First-principles data

DD-r2SCANH with spin-orbit coupling run on H2InRb [Cmcm, No. 63] finished: computed band gap = 1.93 eV
DFT (r2SCAN) run on C3KO2V4 [R-3m, No. 166] finished: density = 5.14 g/cm³, energy above competing phases = 133 meV/atom, cohesive energy = 5.99 eV/atom, states at Fermi level = 0.17 per eV per atom
DFT (r2SCAN) run on N3Th2V [Immm, No. 71] finished: largest atomic moment = 1.25 μB, magnetisation = 0.00 T, size of the spin polarisation at Fermi level = 0.0 %, lead of parallel spins over the best other order = -84 meV per magnetic atom
DFT (r2SCAN) run on MoFeB3 [Cmcm] finished: energy of formation = -0.30 eV/atom
DFT-PBEsol run on Ba2P2Th [R-3m, No. 166] finished: logarithmic mean energy of the phonons that couple = 14.4 meV, product of λ and the phonons' mean square energy = 68 meV²
HSE06 with spin-orbit coupling run on BiPo2Tl [P63/mmc, No. 194] finished: narrowing of HSE06's band gap by spin-orbit coupling = 0.42 eV
r2SCAN+rVV10 run on Cs3Au3SbAs [R-3m] finished: net moment = 0.00 μB/atom
r2SCANh run on VO(OH) [Pc] finished: energy of formation = -2.18 eV/atom
DFT-PBE run on LuIr7 [Fm-3m] finished: density = 20.71 g/cm³, energy above competing phases = 52 meV/atom, cohesive energy = 7.19 eV/atom, states at Fermi level = 0.71 per eV per atom
DFT (r2SCAN) run on BLi2Os2 [P63/mmc, No. 194] finished: density = 10.18 g/cm³, cohesive energy = 4.98 eV/atom, states at Fermi level = 0.64 per eV per atom
DFT (r2SCAN) run on B4GdSc [P6/mmm, No. 191] finished: energy of formation = -0.70 eV/atom
DFT (r2SCAN) run on Ga2Pd2TiV [P63/mmc, No. 194] finished: volume = 15.2 Å³/atom
DFT (r2SCAN) run on Ni2Zr3S6 [R3], neutral Ni vacancy, Ni-rich finished: defect formation energy = 0.07 eV
hybrid DFT (HSE06) run on Li3S4Sb [I-42m, No. 121] finished: energy of formation = -0.95 eV/atom
DFT (r2SCAN) run on CuH4Ni2O10P2 [P21/c, No. 14] finished: density = 3.79 g/cm³, energy above competing phases = 14 meV/atom
DFT (r2SCAN) run on Ca2(CN2)Cl2 [C2/m] finished: net moment = 0.00 μB/atom